compound & case & theory & remark & result \\
\hline
O_i near the a-Al$_2$O$_3$/a-In$_3$GaZn$_2$O$_8$ interface & 2.4 Å into amorphous In$_3$GaZn$_2$O$_8$ from interface 1, bonded to 2 Ga + 1 O at charge +2 and to 2 Ga + 1 Zn at charge -2 & HISS & one site in one model; a metastable level in HSE06; the glass itself may hold the carrier; the defect moves or rebonds away from this site; its depth differs with its charge; the same calculation in HSE06 missed its lab check & defect level (0/-1) above E$_V$ of a-In$_3$GaZn$_2$O$_8$ 2.95 eV \\
near-interface N_O plus H in an a-HfO$_2$/a-In$_3$GaZn$_2$O$_8$ stack & depth in a-In$_3$GaZn$_2$O$_8$ = 2.6 Å, relative to interface 1 & r²SCAN & one site in one model; one charge is only metastable; the glass itself may hold the carrier; the passivant doesn't stay bonded at the defect; the same calculation in HSE06 missed its lab check & defect level (+1/0) above E$_V$ of a-In$_3$GaZn$_2$O$_8$ -0.21 eV \\